Within r2SCAN with independent particles and HSE06's gap, chalcopyrite-type CuPN2 is found to have an Abbe's number of 28.6, a variation of the optical absorption onset with polarisation of 0.40 eV, an electronic contribution to the relative permittivity at the independent-particle level of 5.29, a maximum theoretical power conversion efficiency (PCE) of a solar absorber layer 500 nm thick of 0.1 % and an absorption coefficient at 589 nm of 0.00 per μm.
Ca6VO8 in Fm-3m, no. 225 was studied in r2SCAN (remark: the magnetic order is undecided), where its net magnetic moment μ equals 0.00 μB/atom.
GeSe2 in Ibam was studied in HSE06+D3, where its calculated E_gap equals 1.59 eV. In the lab, GeSe2 (amorphous) shows an optical gap of 2.2 eV (optical absorption).
CuPt-ordered Ga0.5Al0.5As in R3m, no. 160 was studied in at 0 K, r2SCAN, where its maximum r_ij^S equals 2.11 pm/V, its max. n³r^S/ε (ε parallel to the field) equals 5.51 pm/V and its clamped n³r along the optimal direction equals 65.1 pm/V.
MgAl6O10 in Cm, no. 8 was studied in r2SCAN0, of the electrons alone, at long wavelengths, where its linear birefringence equals 0.005 and its optical index n equals 1.678. Experimentally, MgAl6O10 (spinel, Fd-3m) has a refractive index of 1.7266 (at 589 nm, synthetic, MgO.3Al2O3).
Within r2SCAN+D4, Sb2Te2S in R-3m, no. 166 is found to have an E_f of -0.19 eV/atom.
Magnéli phase V5O9 in P-1, no. 2 was studied in r2SCAN+U, with independent particles, where its extinction coefficient κ of the film at a wavelength of 365 nm equals 0.51 and its film refractive index at 365 nm equals 2.65.
CaMg2P2 in P-3m1, no. 164 was studied in HSE06, where its calculated E_gap equals 2.08 eV.
Cu2ZnSiSe2S2 in C2, no. 5 was studied in HSE06+D3, where its calculated E_gap equals 2.24 eV.
PrRe4Si2 in Cmmm, no. 65 was studied in r2SCAN, where its ratio of the two largest principal plasma energies (smaller/larger) equals 0.89, its solar absorption efficiency of a flat surface equals 52 %, its T_vis (daylight, 10 nm thick film) equals 32 %, its −Re(ε)/Im(ε) at a wavelength of 633 nm equals 0.00, its reflectance R at λ = 633 nm equals 41 % and its absolute reflectance anisotropy between polarizations at 633 nm equals 10 points.
LiMgNiZnGa2 in P3m1, no. 156 was studied in Meep, on r2SCAN, where its wire grid polarizer contrast ratio at 248 nm equals 19.3 dB and its wire-grid transmission for the passed polarisation at 248 nm equals 51 %.
Within anisotropic Eliashberg theory in r2SCAN, NdCu2Ge2 in I4/mmm is found to have an anisotropic Eliashberg T_c (r2SCAN) of 0.0 K.
Within r2SCAN+rVV10, Al2Ge4O11 in P-1, no. 2 is found to have a lattice thermal conductivity along the a axis at 300 K from the Boltzmann transport equation with r2SCAN of 7.24 W/m·K, a κ_ph(300 K) parallel to b from the Peierls–Boltzmann equation at the r²SCAN level of 7.82 W/m·K, a κ_ph ∥ c (300 K, BTE, r2SCAN) of 2.54 W/m·K, a phonon mean free path at 50% cumulative lattice thermal conductivity at 300 K (BTE, r2SCAN) of 19.2 nm, a κ_L (avg., isotopically pure, 300 K, r2SCAN-BTE) of 6.58 W/m·K and a four-phonon scattering fraction for heat-carrying modes at 300 K from the Boltzmann transport equation with r2SCAN of 17.0 %.
Within r2SCAN, Ba6ZrO8 in Fm-3m is found to have a maximum directional lattice thermal conductivity at 300 K from the Boltzmann transport equation with r2SCAN of 1.80 W/m·K and a κ_L(isotopically pure)/κ_L(natural) − 1 (r2SCAN, 300 K) of 0.13 %.
Within r2SCAN+U, Zn2Ni3O8 in C2/m, no. 12 is found to have a net magnetic moment μ of 0.00 μB/atom.
Within AMSET without the carriers' screening of phonons (r2SCAN's bands fitted to HSE06's, with spin-orbit coupling), CaCd2Se3 in Imm2, no. 44 is found to have a p-type carrier mobility at 600 K computed with AMSET of 3 cm²/Vs, a maximum p-type power factor at 600 K from AMSET of 5.3 μW/(cm K²), a Seebeck coefficient calculated with AMSET at 600 K and a hole concentration of 10¹⁹ cm⁻³ of 497 μV/K, a peak p-type ZT at 600 K with an assumed lattice thermal conductivity of 0.27, a hole mobility μ_h at 600 K along the second-highest-mobility axis (AMSET) of 2 cm²/Vs and a Fröhlich scattering rate for holes in the pristine material at 600 K of 343.3 per ps.
Within r2SCAN, Cu2ZnSiTe2Se2 in P1, no. 1 is found to have an E_f of -0.35 eV/atom.
Ti3Sn7O20 in Cmmm, no. 65 was studied in HSE06 with independent particles, where its Abbe number from the HSE06 band structure equals 28.4, its electronic contribution to the relative permittivity from HSE06 bands at the independent-particle level equals 4.11 and its absorption coefficient α at λ = 193 nm from the HSE06 band structure equals 47.43 per μm.
A (110)-oriented surface of CuCrSnS4 in Imma, no. 74 was studied in r2SCAN, where its γ_surf equals 0.59 J m-2.
Within r2SCAN, CsCuZrSe3 in Cmcm, no. 63 is found to have an optical dielectric constant calculated with r2SCAN of 8.31.
Within r2SCAN+rVV10, a (11-20)-oriented surface of ZnBeS2 in R3m, no. 160 is found to have a VBM depth below vacuum of 6.35 eV.
Within r2SCAN, Sc2AsS in R-3m, no. 166 (wavelength: 633, thickness: 10) is found to have a colour coordinate b* of -4, a chroma C* of 5, a solar absorption efficiency of a flat surface of 55 %, a T_vis (daylight, 10 nm thick film) of 53 %, a width of the hyperbolic energy window of 0.00 eV and an absolute reflectance anisotropy between polarizations at 633 nm of 1 points.
Ni3Sn in P6_3/mmc, no. 194 was studied in r2SCAN, where its incompressibility equals 187 GPa.
Within r2SCAN+rVV10, AgHgCdAlS4 in I-4 is found to have an atomic volume of 23.1 Å³/atom.
Within r2SCAN+U, LiMnFeF6 in P321, no. 150 is found to have an atomic volume of 11.5 Å³/atom.
Within r2SCAN+rVV10, Ba7In3O2 in I4/mmm, no. 139 (wavelength: 555, thickness: 200) is found to have a minimum plasma frequency over polarization directions of 0.42 eV, a ratio of the two largest principal plasma energies (smaller/larger) of 1, a reflectance R at λ = 555 nm of 36 %, a −Re(ε)/Im(ε) at a wavelength of 555 nm of 0.00, a L* of 65.7 and a colour coordinate a* of -4.
La2NiTiO6 in P21/c (temperature: 300, grain: 50, mass of: La, mass: 88.9) was studied in Boltzmann equation in r2SCAN+U, with La's mass set to 88.9, where its average phonon linewidth-to-frequency ratio at 300 K from the r2SCAN+U Boltzmann transport equation with the mass of one element modified equals 2.73 %, its fraction of κ_L due to wave-like tunneling at 300 K from the r2SCAN+U Boltzmann transport equation with one element's atomic mass altered equals 11.12 %, its ratio of four-phonon to total scattering for heat-transporting modes at T = 300 K in an r2SCAN+U BTE calculation with the mass of one atomic species altered equals 5.2 % and its phonon mean free path at 50% cumulative lattice thermal conductivity at 300 K (BTE, r2SCAN+U, one element's mass changed) equals 50.8 nm.
Within r2SCAN, from the elastic constants, NiAsO3 in P1, no. 1 is found to have a longitudinal sound velocity v_l (polycrystalline average) of 5.70 km s⁻¹, a v_t (polycrystal) of 3.09 km s⁻¹ and a Debye temperature (T_D) derived from the elastic tensor of 443 K.
Within r2SCAN, NaCl-type tin(II) telluride is found to have a crystallographic density D_x of 6.33 g cm⁻³ and a cohesive energy (E_coh) of 3.03 eV/atom. When it is measured, the density is 6.43 g/cm³ (NaCl type) and the cohesive energy is 568 kJ/mol (heats of formation).
FeAl3Si2 in I4cm was studied in r2SCAN, where its net magnetic moment μ equals 0.00 μB/atom.
Zr10C9 in C2/c, no. 15 was studied in r2SCAN, where its width of the hyperbolic energy window equals 0.00 eV, its chroma C* equals 3, its L* equals 72, its colour coordinate a* equals 0.00, its colour coordinate b* equals 3 and its minimum plasma frequency over polarization directions equals 2.05 eV.
Within r2SCAN+rVV10, MgP2 in Pna2_1, no. 33 is found to have an E_f of -0.46 eV/atom.